Calculated properties

tungsten (Im-3m, #229) (under (123)[11-1] shear, all other stress components relaxed) was studied in r²SCAN, where its ρv² of the slowest elastic wave under 21% shear strain equals 14.2 GPa.
Within HSE06//r2SCAN+rVV10, the removal of one surface atom as ZnF2(g) on initially bare amorphous InGaZnO4, after replacing 1.7 O per nm² by 2 F each (1.16 nm² cell) (remark: not checked against measurements; an upper bound; one patch of a glass that a learned potential made) is found to have a ΔE_rem (minimum over sites found, any ligands supplied by the surface) of 3.50 eV.
An O atom (neighbours Zn at 1.89 Å (which has 4 O), Zn at 1.98 Å (5 O), In at 2.13 Å (6 O), In at 2.22 Å (4 O); 3.19 Å from the defect) at an O vacancy (charge 0; the missing O was bonded to 2 In and 2 Zn; nearest metals Zn at 1.5 Å, In at 1.9 Å, In at 2.4 Å, Zn at 2.6 Å and Zn at 3.0 Å) in amorphous In-Zn mixed oxide with a molar In-to-Zn ratio of 1:3 (1 eV broadening, energies calibrated against the measured ZnO peak) was studied in LAK with a full core hole on r2SCAN geometries (remark: not checked against measurements; a learned potential made the glass; it may ionize in a larger cell; includes a lasting rearrangement of the glass), where its X-ray absorption cross-section σ at O K-edge peak 1 of 2 equals 0.94 Mb and its absolute height of the 2nd of 2 peaks in the oxygen K-edge absorption spectrum equals 0.38 Mb.
an isolated Co adatom on a pseudomorphic Mo monolayer on Ta(110) was studied in r2SCAN+rVV10 (remark: the added element's arrangement is assumed), where its nearest Mo neighbor distance in the transition-state geometry of the most favorable hop equals 2.36 angstrom, its height above the topmost atom of the clean surface at the saddle point of the lowest-barrier hop equals 1.75 angstrom, its Bader charge at the saddle point of the lowest-barrier hop equals -0.24 e and its adatom local spin magnetic moment, magnitude, by Hirshfeld analysis at the saddle of the minimum-barrier hop equals 1.96 μB.
Within ωB97M-V//ωB97X-D3(BJ), dissociative electron capture by gaseous ScH3 to give ScH2 + H⁻ (remark: not checked against measurements) is found to have a thermochemical threshold at 0 K of 2.22 eV.
Within PBEsol on r2SCAN+rVV10 geometries, rutile TiO2 with 1 Si for Ti in 8 formula units ((110) film clamped to the lattice of MoO2, space group Cm, the ideal rutile cell's axes a ≤ b) (remark: not checked against measurements; for one orientation of the dopants) is found to have a mean Born effective charge Z*aa of O of -2.57 e, an average O Born charge Z* parallel to b of -2.57 e and a mean Born effective charge Z*cc of O of -3.46 e.
the reaction TiCpNCl3* → TiCpNCl2* + Cl* on N/Ti-terminated TiN(100) was studied in rev-vdW-DF2 (remark: this method puts whole depositions too far uphill), where its surface reaction energy ΔE, each adsorbate in its own cell equals 0.00 eV.
Within r2SCAN+rVV10, adsorbed HF on a fluorinated wz-ZnO (10-10) surface carrying 11.9 F atoms per nm² (non-dissociative adsorption, θ = 0.75 nm⁻²) (remark: the surface is metastable, as it has a lower form; at best metastable, as a reacted form is lower in r2SCAN+rVV10) is found to have a shortest F-H···F hydrogen bond length, from the adsorbate's H to the acceptor of 1.53 angstrom and a largest F-H bond length change upon adsorption of 0.045 angstrom.
N on O's site in monoclinic HfO2 (P21/c) (on the O site with 3 Hf neighbours at a mean 2.08 Å, net spin 1 μB at charge +4 and 0 μB at charge +3, in a metastable form at charge +4) was studied in HISS (remark: it has rearranged away from the named sites; one charge is never the lowest (negative U); this method missed its lab check), where its (+4/+3) defect level above the top of the valence band equals 1.69 eV and its (+4/+3) defect level below the bottom of the conduction band equals 4.89 eV.
interstitial O in amorphous In-Ga-Zn oxide (In:Ga:Zn = 4:2:3) (at a site where it rests at charge 0 as a peroxide ion, with O bonded to Ga at 1.96 Å, Zn at 2.07 Å, and O bonded to Zn at 2.19 Å, In at 2.29 Å, In at 2.37 Å, Fermi level at the conduction band minimum, against ½O2) was studied in r²SCAN (remark: a learned potential made the glass; not checked against measurements, and a related check on crystals missed; a single hole may be bound too weakly; one site in one model), where its formation energy in charge state -1 equals 0.46 eV.
Within ωB97M-V/C-PCM//B3LYP-D4, the cleavage of the Ge–Ge bond in the Ge cluster model GeH(OH)2-GeH3 by aqueous OH⁻ (3 added explicit waters, c(etchant) = 1 mol/L, along the associative path) (remark: this method missed its lab check; ωB97M-V's barriers for Ge and SiGe are far above those from measured etch rates) is found to have a ΔG‡(25 °C, largest rise from reactants or any earlier minimum) of 60.3 kJ mol⁻¹ and a per-bond log10 TST rate (rate in s⁻¹) for 1 M etchant at T = 25 °C of 2.2.
Within ωB97M-V//ωB97X-D3(BJ), the gas-phase dissociation MoMe(CO)3 → MoMe(CO)2 + CO (remark: not checked against measurements) is found to have a bond cleavage energy at 0 K of 1.54 eV.